Calculated properties

Within DD-r2SCAN, Al on Ge's site next to N on O's site in alpha-quartz GeO2 (space group P3121) (in its lowest form at each charge) (remark: the pair may not be bound; not checked against measurements) is found to have a transition level above valence band (0/-1) of 4.32 eV, a pressure coefficient of the transition level's height above the valence band (0/-1) of -28 meV/GPa and a pressure coefficient of the transition level's depth below the conduction band (0/-1) of 76 meV/GPa.

Zn-site Sn (SnZn) in wurtzite ZnO (space group P6₃mc) (spin-polarized, total moment 0 μB at charge state +2 and 1 μB at charge state +1) was studied in HSE06, where its transition level above valence band (+2/+1) equals 2.32 eV and its transition level below conduction band (+2/+1) equals 0.22 eV.

A Te–vacancy defect pair (TeAs–VAl) in zinc-blende AlAs (lowest-energy configuration for each charge state) was studied in HSE06 (remark: the spin is unsure; not checked against measurements), where its transition level above valence band (0/-1) equals 0.74 eV, its pressure coefficient of the transition level's height above the valence band (0/-1) equals -19 meV/GPa and its pressure coefficient of the transition level's depth below the conduction band (0/-1) equals -2 meV/GPa.

Within DD-RSH-CAM, Nb-site Sr (SrNb) in B-Nb₂O₅ (space group C2/c) is found to have a transition level above valence band (+3/+1) of 1.86 eV, a transition level below conduction band (+3/+1) of 2.96 eV, a transition level above valence band (+1/0) of 2.08 eV, a transition level below conduction band (+1/0) of 2.74 eV, a transition level above valence band (0/-1) of 2.37 eV and a transition level below conduction band (0/-1) of 2.45 eV.

Within HISS, Zr-site Cd (CdZr) in monoclinic ZrO₂ (spin-polarized, total moment 1 μB at charge state -1 and 0 μB at charge state -2) (remark: one charge is never the lowest (negative U); this method missed its lab check) is found to have a transition level above valence band (-1/-2) of 1.59 eV and a transition level below conduction band (-1/-2) of 4.55 eV.

A vacancy–vacancy defect pair (VO–VO) in HfZrO₄ (space group Pc) (on the O site with 2 Hf + 1 Zr neighbours at a mean 2.11 Å and the O site with 2 Hf + 2 Zr neighbours at a mean 2.19 Å, net spin 0 μB at charge +2 and 1 μB at charge +1) was studied in HISS (remark: this method missed its lab check), where its transition level above valence band (+2/+1) equals 4.47 eV and its transition level below conduction band (+2/+1) equals 2.02 eV.

Within HSE06, substitutional defect (OH₂)_Se in an unsupported 2H-WSe₂ monolayer (remark: the same atoms are lower as another defect; such values missed their lab check) is found to have a transition level above valence band (+1/0) of 0.41 eV, a transition level below conduction band (+1/0) of 1.67 eV and a transition level relative to the vacuum level (+1/0) of -5.07 eV.

A Ba–H defect pair (Ba_Hf–Hᵢ) in monoclinic HfO₂ (total magnetic moment 1 μB for q = 0 and 0 μB for q = -1, metastable configuration at q = -1) was studied in HISS (remark: one charge is never the lowest (negative U); this method missed its lab check), where its transition level above valence band (0/-1) equals 1.83 eV and its transition level below conduction band (0/-1) equals 4.74 eV.

Within rev-vdW-DF2, free-standing single layer of 1T-ZrSe₂ with one adsorbed indium atom (remark: a shallow level, mostly set by the cell's size; depends on the cell's size; such values missed their lab check) is found to have a transition level above valence band (+1/0) of 0.29 eV, a transition level below conduction band (+1/0) of 0.17 eV and a transition level relative to the vacuum level (+1/0) of -5.47 eV.

Within r²SCAN, Ga-site Pd (PdGa) in zinc-blende GaP (lowest-energy configuration for each charge state) (remark: the spin is unsure; not checked against measurements) is found to have a transition level above valence band (0/-1) of 0.67 eV, a pressure coefficient of the transition level's height above the valence band (0/-1) of -4 meV/GPa and a pressure coefficient of the transition level's depth below the conduction band (0/-1) of -15 meV/GPa.

Within HSE06, Al-site Nb (NbAl) in InAl₇N₈ (space group Cm) (ordered-alloy cell, site 4b, N coordination number 4, mean interatomic distance to these N atoms 1.90 Å) (remark: less sure for a partly filled d or f shell; the host's gap may be too narrow) is found to have a transition level above valence band (+2/+1) of 2.56 eV, a transition level below conduction band (+2/+1) of 1.98 eV, a transition level above valence band (+1/0) of 3.40 eV and a transition level below conduction band (+1/0) of 1.14 eV.

Within r²SCAN, an extra Rh atom in amorphous Ga2O3 (mean over cells' lowest sites) (remark: not checked against measurements; a learned potential made the glass; charge or spin leaves the guest in some cells) is found to have a transition level above valence band (+1/0) of 2.42 eV.

Ir on In's site in zinc-blende InSb (space group F-43m) was studied in DD-RSH-CAM (remark: an unsure finite-size correction; spin-orbit coupling matters here, and is left out; less sure for a partly filled d or f shell; this method missed its lab check), where its transition level above valence band (+1/0) equals 0.13 eV and its transition level below conduction band (+1/0) equals 0.30 eV.

Mg-site Ge (GeMg) in rock-salt MgO (spin-polarized, total moment 1 μB at charge state +1 and 0 μB at charge state 0) was studied in HISS (remark: one charge is never the lowest (negative U); this method missed its lab check), where its transition level above valence band (+1/0) equals 4.33 eV and its transition level below conduction band (+1/0) equals 3.48 eV.

Within r2SCAN with HSE06 band edges, Ti-site Ni (NiTi) in tetragonal PbTiO₃ (remark: less sure for a partly filled d or f shell; the host's gap is unsure; this method missed its lab check) is found to have a transition level above valence band (-1/-2) of 0.69 eV and a transition level below conduction band (-1/-2) of 2.37 eV.

N-site Sb (SbN) in wurtzite AlN (space group P6₃mc) (total magnetic moment 0 μB for q = +4 and 1 μB for q = +3, metastable configuration at q = +3) was studied in HISS (remark: one charge is never the lowest (negative U); the spin is unsure; an unsure charge correction; this method missed its lab check), where its transition level above valence band (+4/+3) equals 0.84 eV and its transition level below conduction band (+4/+3) equals 5.78 eV.